Calculated properties

[r²SCAN] Co7MnSi16 in Fm-3m, #225, no spin: ΔEf = -0.33 eV/atom
[r2SCAN+rVV10] SnTi3O8 in P2, #3: ΔEf = -3.01 eV/atom
[r2SCANh] Bi2Si3O9 in P63/m, #176: ΔEf = -2.46 eV/atom
[HSEsol] V2In2O7 in Cm, #8: ΔEf = -2.19 eV/atom
[r2SCAN+rVV10] Bi2Pb2Te5 in P-3m1, #164: ΔEf = -0.36 eV/atom [experiment: formation enthalpy -225 kJ/mol]
[r²SCAN] MgAl2O4 in Cmcm: ΔEf = -3.16 eV/atom [experiment: MgAl2O4 (spinel, Fd-3m): formation enthalpy -2300.3 kJ/mol (298 K, assessed for consistency with phase equilibria)]
[r²SCAN] GaVRu2 in Fm-3m, #225: ΔEf = -0.55 eV/atom
[r2SCAN+rVV10] ordered Hf0.25Ti0.75N in Cmmm, #65: ΔEf = -2.00 eV/atom